Simulation summary

According to RPA@r²SCAN, GaSc3O (Pm-3m, No. 221) has a formation energy of -1.56 eV per atom.
At the r²SCAN+D3(BJ) level, C6H6BrN (P2_1/m, No. 11) shows a formation energy of -0.09 eV per atom.
According to r2SCAN meta-GGA, FeCuLuBaO5 (P4mm, No. 99) (remark: not the ground state) has a formation energy of -2.41 eV per atom.
At the PET-OMAD-S (machine-learned potential) level, Sn5AuSc (P4/mmm, No. 123) shows a formation energy of -0.18 eV per atom.